α-cristobalite SiO2(101) slab bearing 4.9 single silanols (≡Si-OH) per square nanometer of surface, band of the O-H stretch of weakly hydrogen-bonded OH bonded to Si (the highest in wavenumber of 3 such; one mode per cell) at the reacting site after the step Hf-O-H* + HfCl4 → Hf-O-HfCl3* + HCl (earlier: HfCl4 binds at O-H and loses Cl as HCl, then H2O replaces the grafted group's Cl with OH, releasing HCl (three times)), simulation cell of 1.6 nm² by PBEsol (remark: not checked against measurements; the product may have lower forms; rough, from few k-points) → IR intensity per cell summed over both in-plane directions 250 km/mol